Crystal & Space group & Case & Method & Remark & Result \\
\hline
α-cristobalite SiO2(101) surface with 2.4 trimethylsiloxy groups/nm² and 2.4 OH/nm² & - & etch step (*O)Si(CH3)3 + HF(g) + MeOH(g) → (*O)SiF(CH3)2 + CH3OH(g) + CH4(g) (HF replacing CH3, with MeOH as the proton's relay), 1.63 nm² cell & r²SCAN+rVV10 & - & r(Si-F) at the TS, bond formed 1.81 Å; r(O-H) at the TS, bond formed 1.00 Å; r(C-H) at the TS, bond formed 1.41 Å; fluorine-hydrogen distance in the transition-state geometry, for the bond that breaks 1.62 Å; oxygen-hydrogen distance in the transition-state geometry, for the bond that breaks 1.21 Å; silicon-carbon distance in the transition-state geometry, for the bond that breaks 2.03 Å \\
otherwise H-passivated Si(001)-2×1 surface with rebonded SB steps & - & reaction C2H2(g) → C2H2* (addition to dangling bonds; one C atom bonds to each site) at the two atoms of the upper terrace's last dimer (bare Si and bare Si), 4.73 nm² cell & r²SCAN+rVV10 & one of the step's bonds has already formed & zero-point energy correction to the adsorption energy before reaction 0.04 eV \\
clean Cu(111) & - & reaction HfCp(NMe2)3 → Hf(C5H5)(NMe2)2* + NMe2* (HfCp(NMe2)3 = (cyclopentadienyl)tris(dimethylamido)hafnium) at a full inhibitor layer of ethanol (bound by EtOH → C2H5O* + ½ H2; 4.7 per nm²), 1.48 nm² cell, gas at 10 Pa & transition-state theory on r²SCAN+rVV10 & not checked against measurements; a surface atom is drawn up, over an unknown barrier; an unconfirmed saddle; includes a rearrangement of the surface; the inhibitors move aside, over an unknown barrier; the product can fall back, so it assumes a further step that takes 1 s; with estimated vibrations & log10 of the site-normalized net reaction rate in s⁻¹ at 150 °C, with competing channels neglected -22.6; log10 of the site-normalized net reaction rate in s⁻¹ at 250 °C, with competing channels neglected -21.6; log10 of the site-normalized net reaction rate in s⁻¹ at 350 °C, with competing channels neglected -20.8 \\
free pair of neutral magnesium and barium atoms & - & lowest electronic state found, spin-unrestricted & scalar-relativistic PBE0 & unlike r2SCAN's & number of excess majority-spin electrons at a distance of 1 Å 2; number of excess majority-spin electrons at a distance of 3.25 Å 0.00 \\
amorphous InGaZnO4 (cooled at 270 K/ps) & - & O atom (bonded to 1 In and 2 Zn; to 1 In and 3 Zn without the defect; 3.53 Å from the defect) at interstitial H (charge +1; as a hydroxyl; nearest metals Zn at 2.6 Å, Ga at 2.7 Å, In at 2.7 Å, Zn at 2.7 Å and Zn at 2.8 Å) & DFT (r2SCAN) & such values missed their lab check; a learned potential made the glass & NQCC C_Q for ¹⁷O 4.26 MHz; quadrupole asymmetry parameter η 0.79 \\
gas-phase dissociation Zr(OMe)4⁺ → Zr(OMe)3 + OCH3⁺ (rearranged) & - & - & ωB97M-V//ωB97X-D3(BJ) & not checked against measurements & ΔE_diss(0 K) 2.99 eV \\
solid Ru(C5H4Me)2 & - & molecular crystal, space group P21/c, 4 formula units per primitive cell, hypothetical packing copied from the Fe analogue & r²SCAN+rVV10//rev-vdW-DF2 & the same calculation in rev-vdW-DF2 missed its lab check on differences between like compounds & electronic energy change on sublimation (no vibrational terms) 99.0 kJ mol⁻¹; molar sublimation enthalpy Δ_subH_m(298 K) 94.0 kJ mol⁻¹ \\
Ni5Al3 & Cmmm & Ni vacancy, the 4h Ni site, with the a axis shorter than b & LAK + defect scattering theory & not checked against measurements & Δρ0,avg/c in the dilute limit 19.8 μΩ cm per at.% \\